Calculated properties

DFT-HSE06 gives F2 O2 P1 Tl1 (No. 63) a calculated Eg^dir of 5.38 eV. DFT-HSE06 gives KHf2N3 (I4/mmm) a calculated Eg^dir of 2.51 eV and a calculated band gap including spin-orbit coupling of 2.41 eV.